First-principles data

When the Nb_Bi^{0} defect in Ba2BiNbO6 (I4/m) (cell size N_atoms = 40) is calculated with r²SCAN, the net spin magnetization integrated over the cell is 2 Bohr magnetons.